| compound | symmetry | case | functional | remark | result |
|---|---|---|---|---|---|
| CaP2O4H4 | No. 15 | Cl dopant on an O site (2-fold site), 1/16 substitution | HSE06+D3(BJ) | - | calculated width of the largest electronic gap close to E_F 2.437 eV; calculated HOMO-LUMO gap 2.420 eV; total magnetic moment per cell 1 Bohr magnetons; maximum site-projected spin moment 0.173 Bohr magnetons |
| In5Al3P7As | No. 160 | neutral vacancy on the In sublattice (site 2 of 5), supercell of 64 atoms | r²SCAN+D3(BJ)-ATM | doubtful: the moment doesn't fit the electron count, so bands are partly filled on this k-mesh | calculated width of the largest electronic gap close to E_F 0.875 eV; calculated HOMO-LUMO gap 0.000 eV |
| V4MnAl | No. 123 | Nb dopant on a vanadium site (next to 4 Al, 1 Mn and 9 V), 1/16 substitution | MS0 | - | electronic DOS in a window of about ±0.4 eV centered on the Fermi energy 1.037 states/eV per atom |
| TiMo7 | P4/mmm | - | r2SCAN | - | electronic DOS in a window of about ±0.4 eV centered on the Fermi energy 0.518 states/eV per atom |
| V3W3Mo | P-1 | Re substituting for Mo, 1 in 4 | r2SCAN | - | substitution energy -0.70 eV |
| YNbN2O | No. 26 | (010) slab, 6.2 Å slab | PBEsol | - | calculated E_gap 1.36 eV |
| Ti4C3As | No. 194 | - | HSE06 | - | electronic DOS in a window of about ±0.4 eV centered on the Fermi energy 0.276 states/eV per atom |
| TaV5C6 | C2/m | (010) surface, 13.3 Å film | r²SCAN+D3(BJ) | - | E_vac − E_F 4.34 eV |
| FeCo3 | No. 164 | (10-10) slab, 6.4 Å slab | PBEsol | - | net spin moment 1.89 Bohr magnetons per atom |
| Pt5NiAl9 | No. 156 | neutral vacancy on the Al sublattice (site 8 of 9), supercell of 45 atoms | r2SCAN | - | electronic DOS in a window of about ±0.4 eV centered on the Fermi energy 0.245 states/eV per atom |
| Sc2In2GaN5 | C2/m | - | HSE06 | doubtful: it includes the strain energy of another functional's geometry | E_f -0.69 eV/atom |
| Ba2Pd4SnSb3 | No. 115 | neutral vacancy on the Sb sublattice (5-fold site), 30-atom supercell, elemental reference states | SevenNet-0 (machine-learned potential) | - | ΔE_f 1.97 eV |
| CaMg4Sn3 | P4/mmm | - | LDA | - | E_f -0.29 eV/atom |
| Hf2TiVO8 | No. 47 | neutral vacancy on the O sublattice (next to 2 Hf and 1 V), 36-atom supercell, elemental reference states | PBEsol | - | ΔE_f 5.30 eV |
| Ba4SrAu5 | P4/mmm | (110) surface, 8.3 Å film | r2SCAN | - | electronic DOS in a window of about ±0.2 eV centered on the Fermi energy 0.850 states/eV per atom |
| Ti4ZnInO2 | No. 187 | neutral Ti-on-In antisite, supercell of 32 atoms | LDA | - | electronic DOS in a window of about ±0.4 eV centered on the Fermi energy 0.643 states/eV per atom |